First-principles data

Formula & Space group & Method & Magnetization M [μ_B/atom] \\
\hline
Zn2Mo3O8 & P63mc & HSE06 & 0.00 \\
N2 Se1 U2 & P$\bar{3}$m1, No. 164 & r²SCAN & 0.00 \\
Ba2 Bi1 Ir1 O6 & R$\bar{3}$, No. 148 & r²SCAN & 0.00 \\
In4 La1 Ni1 & Cmcm, No. 63 & r²SCAN & 0.00 \\